Task: estimate the r2SCAN result for the 24 In atoms in low-density amorphous InGaZnO4 (5.24 g/cm³) (defect-free, quenched sample 2) (remark: such values missed their lab check, which had only other elements; a learned potential made the glass).
Answer: overall mean magnitude of the ¹¹⁵In NMR quadrupolar coupling C_Q 208 MHz, ¹¹⁵In QCC C_Q (mean magnitude over the 3 atoms with an oxygen coordination number of 4) 306 MHz, ¹¹⁵In QCC C_Q (mean magnitude over the 13 atoms with an oxygen coordination number of 5) 222 MHz and ¹¹⁵In QCC C_Q (mean magnitude over the 7 atoms with an oxygen coordination number of 6) 146 MHz